Computed values

tetragonal CrCu4Rh2Pd (#115); PET-OMat-S (machine-learned potential); Voigt–Reuss–Hill shear modulus: 57.38 GPa; E_Hill: 153.6 GPa; elastic stiffness c11: 207.3 GPa; elastic stiffness c12: 146.0 GPa; elastic stiffness c13: 130.4 GPa; elastic stiffness c33: 201.2 GPa
orthorhombic Ta6V2Pt (#71); PET-OMAD-S (machine-learned potential); Voigt–Reuss–Hill shear modulus: 56.38 GPa; E_Hill: 154.4 GPa; νH: 0.369; vL (polycrystal): 4.175 km s⁻¹; polycrystalline shear wave velocity: 1.902 km s⁻¹; Debye temperature ΘD from the average sound velocity: 251.4 K